Simulation summary

monoclinic CaHgTi2O6 in C2/c | r2SCAN meta-GGA | magnitude of e²qQ/h at the Ti site: 12.2 MHz | highest ν_NQR(Ti): 2.46 MHz
monoclinic Ba2InBiP in P21/m | r2SCAN+rVV10 | Fermi-level DOS including spin-orbit effects: 0.57 per eV per atom
orthorhombic IrSbTe in Pca21 | r2SCAN meta-GGA | V_zz(Sb): 33.6 ×10²¹ V/m² | EFG asymmetry parameter η at the Sb site: 0.01 | magnitude of e²qQ/h at the Sb site: 441 MHz | highest ν_NQR(Sb): 132 MHz | V_zz(Te): 6.46 ×10²¹ V/m² | EFG asymmetry parameter η at the Te site: 0.15
Mn3Fe(PO4)4 in Cm | r2SCAN+U | distance to the convex hull: 13 meV per atom | theoretical density: 3.62 g/cm³
monoclinic LiSrBO3 in P21/c | r2SCAN meta-GGA | elastic stiffness C46: 14.2 GPa
monoclinic HfTaNiP in P21/m | r2SCAN meta-GGA | elastic stiffness C44: 154 GPa | elastic stiffness C55: 107 GPa | elastic stiffness C66: 130 GPa | elastic stiffness C15: -6.4 GPa | elastic stiffness C25: 2.3 GPa | elastic stiffness C35: 17.3 GPa
hexagonal Ce8CoGa3 in P63mc | r2SCAN meta-GGA | V_zz(Co): 11.6 ×10²¹ V/m² | EFG asymmetry parameter η at the Co site: 0.00 | magnitude of e²qQ/h at the Co site: 118 MHz | highest ν_NQR(Co): 25.3 MHz | V_zz(Ga): -1.29 ×10²¹ V/m² | EFG asymmetry parameter η at the Ga site: 0.02
trigonal TlNiRhCl6 in P312 | HSE06 hybrid DFT | computed VBM–CBM gap: 3.12 eV
orthorhombic SrGeSe2 in Pmc21 | r2SCAN+rVV10 | electron effective mass along b: 0.26 m_0 | electron effective mass along the a axis: 0.43 m_0 | electron effective mass along the c axis: 0.46 m_0
tetragonal V5WMn4 in P4/mmm | r2SCAN meta-GGA | worst-axis ρ_0λ: 159 ×10⁻¹⁶ Ω m²
monoclinic Sr6AlMo3O14 in C2 | r2SCAN+U | magnetic moment per atom: 0.00 μB/atom
orthorhombic Gd7YO12 in I212121 | r2SCAN meta-GGA | electron band mass: 0.64 m_0
monoclinic K3In(AsO4)2 in C2/m | r2SCAN meta-GGA | volume: 15.3 A^3/atom
hexagonal K6CoSe4 in P63mc | r2SCAN+rVV10 | band gap pressure coefficient: 42.0 meV/GPa | computed volume deformation potential of the band gap a_V: -0.96 eV | computed change in the smallest direct energy gap per unit volumetric strain: -1.00 eV | d ln μ/d ln V of the magnetic moment μ: 0.03 | bulk modulus of elasticity: 22.8 GPa
PdPtZn4 in C2/m | r2SCAN meta-GGA | Drude plasma energy ħΩ_p: 7.59 eV | root-mean-square Fermi velocity: 10.8 ×10⁵ m/s | bulk resistivity × electron mean free path: 9.55 ×10⁻¹⁶ Ω m² | minimum plasma frequency: 5.95 eV | ω_p,max: 8.48 eV | ρ_0λ along the best axis: 7.92 ×10⁻¹⁶ Ω m²
KNa2CeCl8 in P2/m | r2SCAN+rVV10 | volume: 28.5 A^3/atom
tetragonal Fr4PtS in P4/mmm | r2SCAN meta-GGA | electron effective mass for density of states calculations: 0.34 m_0 | conduction band effective density of states N_c at 300 K: 4.9e+18 per cm³ | gap to the next-higher conduction band: 1.65 eV | effective hole mass: 6.6 m_0 | DOS effective mass m*_DOS (holes): 12 m_0 | valence band effective density of states N_v at 300 K: 1.1e+21 per cm³
trigonal MnPdTeO6 in P-31c | r2SCAN+U | computed VBM–CBM gap: 1.54 eV
orthorhombic ordered Rb0.5Na2.5P in Immm | r2SCAN+rVV10 | average Rb Bader charge: 0.73 e | average Na Bader charge: 0.75 e | average P Bader charge: -2.24 e
hexagonal YCo3GeB in P6/mmm | r2SCAN meta-GGA | V_zz(Co): -1.07 ×10²¹ V/m² | EFG asymmetry parameter η at the Co site: 0.06 | magnitude of e²qQ/h at the Co site: 10.9 MHz | highest ν_NQR(Co): 2.34 MHz | V_zz(Ge): -10.3 ×10²¹ V/m² | EFG asymmetry parameter η at the Ge site: 0.00
triclinic C20H12Br2N2 in P-1 | r2SCAN+rVV10 shifted to the HSE06 gap | direct absorption onset at α = 1 μm⁻¹: 3.38 eV | computed energy difference ΔE (absorption onset minus band gap): 0.10 eV | direct absorption onset at α = 10 μm⁻¹: 3.44 eV | direct absorption coefficient at 589 nm: 0.00 per μm | theoretical maximum power conversion efficiency of a 0.5 μm thick solar cell from direct absorption: 1.7 %
orthorhombic Ta4Nb3W in Pmna | r2SCAN meta-GGA | bare Drude plasma energy: 7.74 eV | ħω of the lowest plasmon: 22.48 eV | plasmonic quality factor −ε_1/ε_2 at 633 nm: 0.06 | α_s (opaque sample): 33 % | daylight transmission at 10 nm thickness: 28 % | spectral extent of optical hyperbolicity: 0.00 eV
Li3Mg2WO6 in C2/m | r2SCAN+U | electron effective mass for density of states calculations: 7.3 m_0 | conduction band effective density of states N_c at 300 K: 5e+20 per cm³ | CB1–CB2 separation within the CBM spin channel: 0.16 eV | effective hole mass: 16 m_0 | DOS effective mass m*_DOS (holes): 19 m_0 | valence band effective density of states N_v at 300 K: 2e+21 per cm³
triclinic C26H42Si2 in P-1 | r2SCAN+rVV10 | energy separation between the two highest valence bands: 0.00 eV